Simulation summary

Crystal; Space group; Case; Theory; Remark; Result
wurtzite aluminum nitride; P6_3mc; substitutional Cr on the Al site, charge -2, spin 5/2, about C3v symmetry, nucleus: N with 4 Al at 1.88 to 1.90 Å, 3.22 Å from the atom with the most spin; HSE06; -; "isotropic hyperfine parameter A_iso of ¹⁴N 1.84 MHz; ¹⁴N dipolar HFCC A_dip (A∥ = A_iso + 2A_dip) 0.26 MHz; ¹⁴N quadrupole coupling constant e²qQ/h -0.14 MHz; asymmetry parameter η 0.00; N↑ − N↓ in the atom's Voronoi cell 0.021 electrons; site-projected net spin of s character (PAW sphere) 0.003 electrons"
wurtzite gallium nitride; -; substitutional In on the Ga site neighboring a Ga vacancy, charge -2, spin 1/2, about Cs symmetry, nucleus: N with 2 Ga at 1.90 Å and 1 In at 2.07 Å, with the most spin; HSE06; -; "isotropic hyperfine parameter A_iso of ¹⁴N 40.0 MHz; ¹⁴N dipolar HFCC A_dip (A∥ = A_iso + 2A_dip) 38.0 MHz; ¹⁴N quadrupole coupling constant e²qQ/h 4.15 MHz; asymmetry parameter η 0.09; N↑ − N↓ in the atom's Voronoi cell 0.835 electrons; site-projected net spin of s character (PAW sphere) 0.025 electrons"
BN; F-43m; O on N's site next to a vacancy of N, charge +1, spin 1/2, about Cs symmetry, nucleus: N with 4 B at 1.54 to 1.56 Å, 2.54 Å from the atom with the most spin, mean of 2 alike; HSE06; this charge is never the stable one; "isotropic hyperfine parameter A_iso of ¹⁴N 12.7 MHz; ¹⁴N dipolar HFCC A_dip (A∥ = A_iso + 2A_dip) 1.98 MHz; N↑ − N↓ in the atom's Voronoi cell 0.033 electrons; site-projected net spin of s character (PAW sphere) 0.004 electrons; PAW-sphere p spin population of the atom 0.020 electrons"